Computed values

According to r2SCAN+U, Sr2Ca2CoFe3O12 (Pm) has a net spin moment of 0.75 μB/atom.
At the r2SCAN+rVV10 shifted to the HSE06 gap level, K4InI5 (I4/mmm) shows a calculated absorption threshold measured from the band-gap energy of 0.00 eV, an energy at which direct absorption first reaches 10 per micrometre of 3.42 eV, a direct contribution to the absorption coefficient at 589 nm of 0.00 per μm and a photovoltaic efficiency limit of a 0.5 μm film from direct optical transitions of 12.5 %.
At the r2SCAN+rVV10 level, K3Sn5Cl3F10 (Cmcm) shows a formation energy from the elements of -2.42 eV atom⁻¹.
According to r2SCAN meta-GGA, La5Ru2Ir (I4/mcm) has a reflectivity at 450 nm of 57 %, a reflectivity at 550 nm of 61 %, a reflectivity at 633 nm of 61 % and a reflectivity at 650 nm of 62 %.
According to r2SCAN+U shifted to the HSE06 gap, SrCaMn(PO4)2 (P-1) has an energy at which direct absorption first reaches 1 per micrometre of 6.45 eV, a calculated absorption threshold measured from the band-gap energy of 0.92 eV, an energy at which direct absorption first reaches 10 per micrometre of 7.33 eV, a direct contribution to the absorption coefficient at 589 nm of 0.00 per μm and a photovoltaic efficiency limit of a 0.5 μm film from direct optical transitions of 0.0 %.
According to HSE06 hybrid DFT, C14H12Co3N2O12 (P-1) has a calculated smallest direct gap of 3.56 eV.
According to r2SCAN meta-GGA, In5S8 (F-43m) has an In–S nearest-neighbor distance of 2.50 Å.
At the r2SCAN meta-GGA level, Ba8RhPt2Au (P2/m) shows a Ba–Rh nearest-neighbor distance of 3.08 Å, a Ba–Pt nearest-neighbor distance of 3.12 Å and a Ba–Au nearest-neighbor distance of 3.26 Å.
At the HSE06 hybrid DFT level, FrLiMgS2 (I-4m2) shows a calculated VBM–CBM gap of 4.23 eV.
According to r2SCAN meta-GGA, YGaAl2 (Cmcm) has an Y 4d orbital occupancy per atom of 2.3, an Y 4d-band center vs. E_F (occupied states) of -1.94 eV, a Ga 4s orbital occupancy per atom of 1.1, a Ga 4s-band center vs. E_F (occupied states) of -6.18 eV, a Ga 4p orbital occupancy per atom of 2.2 and a Ga 4p-band center vs. E_F (occupied states) of -2.82 eV.
According to r2SCAN meta-GGA, RhIr5Ga6 (Cmmm) has a color coordinate L* of 74, a color coordinate a* of 1, a b* of 0.00 and a CIELAB chroma C* of 1.
According to r2SCAN meta-GGA, Hf6CoSn2 (P-62m) has a formation energy from the elements of -0.38 eV atom⁻¹.
At the r2SCAN meta-GGA level, Ce12Re5C15 (P-62m) shows an average Bader charge of Ce of 1.62 e, an average Bader charge of Re of 0.27 e and an average Bader charge of C of -1.39 e.
According to r2SCAN meta-GGA, Fe2CoZn (P4/mmm) has a color coordinate L* of 83, a color coordinate a* of 1, a b* of 5 and a CIELAB chroma C* of 5.
At the r2SCAN meta-GGA level, SmCuPb (P6_3mc) shows an elastic stiffness constant C11 of 143 GPa, an elastic stiffness constant C12 of 56.8 GPa, an elastic stiffness constant C13 of 43.5 GPa, an elastic stiffness constant C33 of 110 GPa and an elastic stiffness constant C44 of 59.4 GPa.
According to r2SCAN+rVV10, K2Ce2CrSe6 (C2/m) has a net spin moment of 0.36 μB/atom.
According to r2SCAN meta-GGA, ScMg3Rh3 (Cmmm) has an unscreened intraband plasma energy of 4.73 eV, a smallest principal Drude plasma energy ħω_p of 4.64 eV, a localized surface plasmon resonance quality factor −ε_1/ε_2 at 633 nm of 0.07, a total solar absorptance of an opaque surface of 43 %, a light transmittance τ_v of a 10 nm layer of 29 % and a hyperbolic bandwidth of 0.00 eV.
At the r2SCAN+rVV10 level, C32H36N8O2Tl2 (P-1) shows a band gap pressure coefficient of -146 meV/GPa, a calculated band gap volume deformation potential of 1.87 eV, a calculated direct band gap deformation potential ∂E_g,dir/∂ln V of 1.87 eV and a bulk modulus of elasticity of 12.8 GPa.
According to r2SCAN+rVV10, Rb2Y2NpSe6 (C2/m) has an elastic stiffness constant C11 of 71.3 GPa, an elastic stiffness constant C12 of 20.4 GPa, an elastic stiffness constant C13 of 16.2 GPa, an elastic stiffness constant C22 of 73.2 GPa, an elastic stiffness constant C23 of 16.8 GPa and an elastic stiffness constant C33 of 47.1 GPa.
At the r2SCAN meta-GGA level, Ti3Mo3Ga2 (R32) shows a Ti magnetic moment of 0.14 Bohr magnetons and a Mo magnetic moment of -0.04 Bohr magnetons.
According to r2SCAN+U, Ba2CaCuMo2F14 (C2/c) has an electric field gradient V_zz at Mo of -3.50 ×10²¹ V/m², a η_Q(Mo) of 0.97, a Mo quadrupolar coupling constant C_Q (absolute value) of 1.86 MHz and a highest-frequency Mo NQR line of 0.495 MHz.
At the r2SCAN meta-GGA level, Ca3Au7Si4 (C2/m) shows an average Bader charge of Ca of 1.44 e, an average Bader charge of Au of -0.82 e and an average Bader charge of Si of 0.35 e.
According to r2SCAN meta-GGA, Cr5B6 (Cmmm) has an ω_p of 2.52 eV, a v_F,rms of 2.06 ×10⁵ m/s, a product of electrical resistivity ρ and carrier mean free path λ of 17.2 ×10⁻¹⁶ Ω m², a min. plasma freq. of 2.17 eV, a Drude plasma energy (maximum over directions) of 2.93 eV and a ρλ along the most favorable axis of 12.8 ×10⁻¹⁶ Ω m².
According to r2SCAN meta-GGA, Sc2CoNiGa4 (Amm2) has an elastic stiffness constant C11 of 168 GPa, an elastic stiffness constant C12 of 113 GPa, an elastic stiffness constant C13 of 76.1 GPa, an elastic stiffness constant C22 of 203 GPa, an elastic stiffness constant C23 of 75.2 GPa and an elastic stiffness constant C33 of 183 GPa.
At the r2SCAN meta-GGA level, ScNiRhGa (F-43m) shows a 3d-projected local density of states at the Fermi level per eV per scandium atom of 0.43, a 3d-projected local density of states at the Fermi level per eV per nickel atom of 0.81, a 4d-projected local density of states at the Fermi level per eV per rhodium atom of 0.59, a 4s-projected local density of states at the Fermi level per eV per gallium atom of 0.031 and a 4p-projected local density of states at the Fermi level per eV per gallium atom of 0.45.
At the r2SCAN+rVV10 level, Pb5GeCl12 (C2/m) shows a mean atomic volume of 29.4 Å³ per atom.
At the r2SCAN meta-GGA level, K14Cd9Tl21 (P-62m) shows a density of states at the Fermi level with spin-orbit coupling of 0.32 per eV per atom.
At the r2SCAN+rVV10 level, CsYbGeTe3 (Cmcm) shows an Yb magnetic moment of 0.27 Bohr magnetons.
According to HSE06 hybrid DFT, Sr2AlHO3 (I4mm) has a calculated smallest direct gap of 5.94 eV and a calculated E_g^SOC of 5.25 eV.
At the r2SCAN meta-GGA level, MgRhAuZn (Pmmm) shows an imaginary part of the interband dielectric function at 3 eV of 13 and an imaginary part of the interband dielectric function at 5 eV of 5.5.
At the r2SCAN meta-GGA level, Ca2CuZn4Si3 (P-4m2) shows a color coordinate L* of 74, a color coordinate a* of -2, a b* of -4 and a CIELAB chroma C* of 4.
At the r2SCAN meta-GGA level, BaMgZn4Al2 (R-3m) shows a hyperbolic bandwidth of 0.00 eV and a mean imaginary part of the interband dielectric function from 800 to 2500 nm of 39.